Simulation summary

N5 Ta4 (I4/m), beryllium-on-tantalum substitution by PBEsol on r²SCAN geometries (remark: not checked against measurements) -> solution energy (against bulk Be and bulk Ta) 1.78 eV
a-SiO<sub>2</sub> (1 OH : 6 Si) with a single Rh interstitial, net charge +2, Fermi energy at midgap, cell average over ground-state sites by PBEsol on r²SCAN geometries (remark: not checked against measurements; the glass is a bond-switching model) -> solution energy (against bulk Rh) 6.12 eV, solution energy (against a free Rh atom) -0.55 eV
tantalum nitride (P-62m), vanadium-on-tantalum substitution, most favorable crystallographically distinct site, rich conditions limited only by the pure elements or spontaneous vacancies, no other intermetallics or compounds included by r²SCAN (remark: not checked against measurements; may not be converged with the cell's size) -> solution energy (Ta-rich, V from bulk V) 0.43 eV, solution energy (N-rich, V from bulk V) -2.27 eV
tungsten mononitride (Pm-3m), V_N–Br complex, Br with 4 W and 8 N neighbors, incl. vacancy formation, μ_Br from HBr with H<sub>2</sub> released, μ_N from pure N by RPBE on rescaled r²SCAN geometries (remark: not checked against measurements; the small cell strains the trapped impurity, raising its energy) -> solution energy (without zero-point energy) 5.66 eV, solution energy (with zero-point energy from r2SCAN) 5.68 eV
HfAl<sub>2</sub>O<sub>5</sub> glass, one Ar atom, deepest energy well in a single cell, centered 0.74 Å from the closest atom of the undisturbed matrix, with a closest contact of 2.59 Å between Ar and O by PBE0-D3(BJ) on r²SCAN+rVV10 geometries (remark: not checked against measurements; a learned potential made the glass; bonds of the glass change; counted from a lower form of the glass) -> solution energy (from the free gas, negative if bound) 2.02 eV
Ta2AlC (P63/mmc), Ge on Al's site by PBEsol on r²SCAN geometries (remark: not checked against measurements) -> solution energy (against bulk Ge and bulk Al) 0.15 eV
Al1 Mo3 (Pm-3n), cadmium-on-aluminum substitution by optB86b-vdW on r²SCAN geometries (remark: not checked against measurements) -> solution energy (against bulk Cd and bulk Al) 2.21 eV
niobium nitride (P-6m2), V_Nb–Cl complex, Cl adjacent to 6 N and 8 Nb, including the cost of creating the Nb vacancy, relative to gas-phase Cl<sub>2</sub> and pure niobium by r²SCAN (remark: not checked against measurements) -> solution energy (without zero-point energy) 6.86 eV, solution energy (with zero-point energy) 6.89 eV
an extra V atom in amorphous Ta50C25N25, relaxed from the largest voids, mean over sites by PBEsol on r²SCAN geometries (remark: not checked against measurements; a learned potential made the glass; an estimate, as the glass settled further at some sites; the glass settled further at some sites) -> solution energy (against bulk V) -1.06 eV
interstitially incorporated P in amorphous Ti<sub>42</sub>Si<sub>8</sub>N<sub>50</sub>, relaxation started from the biggest holes in the network, averaged over sites by PBEsol on r²SCAN geometries (remark: not checked against measurements; a learned potential made the glass; the glass settled further at some sites) -> solution energy (against bulk P) -0.33 eV
PtAl2 (Fm-3m), Ta on Al's site, rich limits set by the pure elements or spontaneous vacancies, ignoring other compounds by PBEsol on r²SCAN geometries (remark: not checked against measurements) -> solution energy (Pt-rich, Ta from bulk Ta) 0.18 eV, solution energy (Al-rich, Ta from bulk Ta) 1.48 eV
ZrSi2 (Cmcm), B trapped at a vacancy of Zr, B next to 3 Si and 1 Zr, host Si displaced off the lattice sites, including the vacancy's formation, B taken from B2H6 with release of H2, removed Zr referred to the pure element by r²SCAN+rVV10 on rescaled r²SCAN geometries (remark: not checked against measurements) -> solution energy (without zero-point energy) 4.70 eV, solution energy (with zero-point energy from r2SCAN) 4.35 eV
interstitially incorporated Zr in amorphous W<sub>39</sub>Si<sub>23</sub>N<sub>38</sub>, relaxation started from the biggest holes in the network, averaged over sites by r²SCAN (remark: not checked against measurements; a learned potential made the glass; the glass settled further at some sites) -> solution energy (against bulk Zr) -2.04 eV
N6 Ta5 (P6<sub>3</sub>/mcm), iron in an interstitial position by optB86b-vdW on r²SCAN geometries (remark: not checked against measurements) -> solution energy (against bulk Fe) 2.46 eV
titanium disilicide (Cmcm), lanthanum-on-titanium substitution by RPBE on r²SCAN geometries (remark: not checked against measurements) -> solution energy (against bulk La and bulk Ti) 2.96 eV
palladium silicide (P-62m), zinc-on-silicon substitution, most favorable crystallographically distinct site, rich conditions limited only by the pure elements or spontaneous vacancies, no other intermetallics or compounds included by PBEsol on r²SCAN geometries (remark: not checked against measurements) -> solution energy (Pd-rich, Zn from bulk Zn) -1.46 eV, solution energy (Si-rich, Zn from bulk Zn) 0.83 eV
interstitially incorporated Cd in amorphous Si<sub>3</sub>N<sub>4</sub>, charge state 0, averaged over the lowest-energy site in each cell by HSE06 on r²SCAN geometries (remark: not checked against measurements; a learned potential made the glass; the guest binds to a flaw of the glass in some cells) -> solution energy (against a free Cd atom) 0.39 eV
Al1 Os1 (Pm-3m), tin-on-aluminum substitution by RPBE on r²SCAN geometries (remark: not checked against measurements) -> solution energy (against bulk Sn and bulk Al) 1.95 eV
interstitially incorporated Au in amorphous Ru<sub>80</sub>P<sub>20</sub>, relaxation started from the biggest holes in the network, averaged over sites by RPBE on r²SCAN geometries (remark: not checked against measurements; a learned potential made the glass) -> solution energy (against bulk Au) 1.69 eV
C1 N1 Ti2 (I4<sub>1</sub>/amd), cadmium-on-carbon substitution, alloy with an ordered atomic arrangement by RPBE on r²SCAN geometries (remark: not checked against measurements) -> solution energy (against bulk Cd and diamond) 7.41 eV
one Ir interstitial in carbon-doped oxide (SiCOH) with one in four bridges being CH<sub>2</sub>, net charge +3, Fermi energy at midgap, cell average over ground-state sites by HSE06 on r²SCAN geometries (remark: not checked against measurements; the glass is a bond-switching model) -> solution energy (against a free Ir atom) 4.58 eV
rhodium aluminide (Pm-3m), copper-on-rhodium substitution, element-rich limits at μ<sub>i</sub> = μ<sub>i</sub>(pure element) or where a vacancy formation energy reaches zero, other compounds neglected by RPBE on r²SCAN geometries (remark: not checked against measurements) -> solution energy (Rh-rich, Cu from bulk Cu) 1.75 eV, solution energy (Al-rich, Cu from bulk Cu) 0.16 eV
an extra Pd atom in amorphous HfO2, charge -1, Fermi level at mid-gap, mean over cells' lowest sites by r²SCAN+rVV10 on r²SCAN geometries (remark: not checked against measurements; a learned potential made the glass; an electronic state is unsure; the glass settled further in some cells) -> solution energy (against bulk Pd) 2.92 eV, solution energy (against a free Pd atom) -1.52 eV
N3 Nb4 (I4/mmm), chlorine in an interstitial position, energetically preferred site, Cl with 6 Nb and 12 N neighbors, HCl as the Cl source, H<sub>2</sub> released by PBEsol on rescaled r²SCAN geometries (remark: not checked against measurements) -> solution energy (without zero-point energy) 3.45 eV, solution energy (with zero-point energy from r2SCAN) 3.46 eV